{"compound": "Dy5B2C5", "space_group": "P4/ncc", "method": "r²SCAN", "states at the Fermi level [per eV per atom]": 0.29}
{"compound": "La3PaS7 (lanthanum protactinium sulfide)", "space_group": "Cmcm", "method": "r²SCAN+rVV10", "mean Bader charge (La) [e]": 1.97, "mean Bader charge (Pa) [e]": 2.35, "mean Bader charge (S) [e]": -1.18}
{"compound": "intermetallic Sc3Pd2Ag", "space_group": "P4/mmm", "method": "r²SCAN", "mean Bader charge (Sc) [e]": 1.58, "mean Bader charge (Pd) [e]": -1.68, "mean Bader charge (Ag) [e]": -1.38}
{"compound": "B2F4", "space_group": "P21/c", "method": "r²SCAN+rVV10", "hole mass (at 10° from [101]) [m_e]": 1.4, "hole mass (along b) [m_e]": 12, "hole mass (at 11° from [10−1]) [m_e]": 28}
{"compound": "SrNi4B (strontium nickel boride)", "space_group": "P6/mmm", "method": "r²SCAN", "mean Bader basin volume (Sr) [Å³]": 15.8, "mean Bader basin volume (Ni) [Å³]": 13.4, "mean Bader basin volume (B) [Å³]": 8.0}
{"compound": "C10H8Cl2CoN2", "space_group": "P-1", "method": "r²SCAN+rVV10", "hole mass (at 18° from b) [m_e]": 20}
{"compound": "intermetallic Mg2Pd3Sn2", "space_group": "R3m", "method": "r²SCAN", "unscreened plasma energy of free electrons [eV]": 5.90, "least unscreened plasma energy over polarisations [eV]": 5.32, "lowest plasmon [eV]": 2.53, "width of clear window above plasmon [eV]": 0.00, "plasmonic quality −ε1/ε2 at 633 nm": 1.7, "sunlight absorbed by an opaque piece [%]": 32}
{"compound": "Ca2GeSi", "space_group": "Amm2", "method": "r²SCAN", "energy of formation [eV/atom]": -0.68}